First-principles data

Crystal; Space group; Case; Method; Result
SnZr₂La; Cmcm, no. 63; -; DFT-r2SCAN; "lattice constant a 4.501 Å; lattice constant b 22.16 Å; lattice constant c 4.512 Å; density 6.494 g/cm³; mean distance to the nearest neighbour 3.190 Å"
Bi₂Sr₅OTe; P4/mmm, no. 123; P = 4.5 GPa; DFT-r2SCAN; "lattice constant a 4.832 Å; lattice constant c 11.76 Å; density 6.047 g/cm³; mean distance to the nearest neighbour 2.909 Å; shortest distance from Te to its first shell of neighbours 3.107 Å; longest distance from Te to its first shell of neighbours 3.417 Å"